Calculated properties

Sc4CoAg2Ga (space group R-3m) / PET-OMat-S (machine-learned potential) / V/N 18.7 Å³/atom
SbAsTe₃ (space group C2/m) / MS0 (remark: doubtful: it includes the strain energy of another functional's geometry) / E_f -0.03 eV/atom